baddeleyite-type hafnium(IV) oxide, complex formed by substitutional Ba on the Hf site and substitutional C on the O site, charge +1, spin 1/2, on the O site with 3 Hf at a mean 2.08 Å, about C1 symmetry, nucleus: Ba with 8 O at 2.37 to 3.33 Å, part of the defect, 3.08 Å from the atom with the most spin | DD-PBE0 on HSE06 geometries (remark: this charge is never the stable one) | ¹³⁷Ba nuclear quadrupole coupling constant: 179 MHz | net spin within the atom's Voronoi cell: 0.009 electrons
hydroxylated α-Al2O3(0001), with 15.3 bridging OH per nm², band of the bend of OH bonded to two Al and Ru (mixed with the bend of OH bonded to two Al; the 3rd highest in wavenumber of 3 such; 2 modes per cell) at the reacting site after the step O-H* + RuCp2 → O-Ru(C5H5)* + CpH, 1.4 nm² cell | r²SCAN+rVV10 (remark: such values missed their lab check in r2SCAN+rVV10; the product may have lower forms) | min. harmonic freq. in the band: 882 cm⁻¹ | position of the band's highest-lying mode in the harmonic approximation: 899 cm⁻¹ | harmonic vibrational wavenumber for light polarised along the surface normal: 897 cm⁻¹ | harmonic frequency ω as probed by a surface-parallel IR field: 883 cm⁻¹
CO₂ on Ru(101̄5) with 8.9 preadsorbed CO per nm², supercell area of 1.35 nm² | optB88-vdW//rev-vdW-DF2 (remark: the same calculation in rev-vdW-DF2 missed its lab check on clean surfaces; the layer rearranges into a higher form than its reference, and a lower one may exist; the search may have missed a lower arrangement of the layer) | ΔE_ads (negative for stable adsorption): -0.35 eV | ΔE_ads relative to the clean surface (positive = weaker adsorption): 0.78 eV
Ir(111) (clean surface), surface Ir atom (bonded to 9 Ir, and to Nb of the adsorbate; level with the adsorbate-free surface's top heavy atom) beside intact adsorbed NbCl5, adsorbed at a surface density of 0.98 × 10¹⁴ per cm² | r²SCAN+rVV10 | minimum Ir–Ir bond length: 2.68 Å | maximum Ir–Ir bond length: 2.82 Å | Ir–Nb(ads) bond length: 2.48 Å